DFT results

Task: estimate the LAK with a full core hole on r²SCAN geometries result for an O atom (of a hydroxyl; neighbours In at 2.17 Å (which has 6 O), In at 2.17 Å (6 O); H at 0.973 Å; 0.97 Å from the defect) at interstitial H (charge +1; as a hydroxyl; nearest metals In at 2.4 Å, In at 2.6 Å, Ga at 2.9 Å, Ga at 3.0 Å and Zn at 3.2 Å) in amorphous InGaZnO4 of low density (5.24 g/cm³) (1 eV broadening, energy scale calibrated to ZnO's measured peak) (remark: such values missed their lab check; a learned potential made the glass).
Answer: O K-edge absorption onset at a cross section of 0.25 Mb 533.38 eV, E_centroid (O K-edge XAS, 528–548 eV) 538.98 eV, energy position of peak 1 of 2 in the O K-edge X-ray absorption near-edge structure 535.4 eV and energy position of oxygen K-edge XANES peak 2 of 2 540.3 eV